First-principles data

Within PET-OMat-S (machine-learned potential), tetragonal Mn$_4$FeAl$_5$ (P4/mmm) (remark: doubtful: it relaxed to a cell whose proportions differ from the given one's by over 8%; without LO-TO splitting) is found to have a highest zone-center phonon of 344 cm⁻¹.
Within SevenNet-l3i5 (machine-learned potential), tetragonal MnNi$_3$Co (I4mm) (remark: without LO-TO splitting) is found to have a highest zone-center phonon of 286 cm⁻¹.
Within PET-OMat-S (machine-learned potential), trigonal TiMoSiC$_3$ (P3m1) (remark: without LO-TO splitting) is found to have a highest zone-center phonon of 766 cm⁻¹.
Within DFT-PBEsol, Ge6SnSSe6 (R3m) (remark: without LO-TO splitting) is found to have a highest zone-center phonon of 236 cm⁻¹.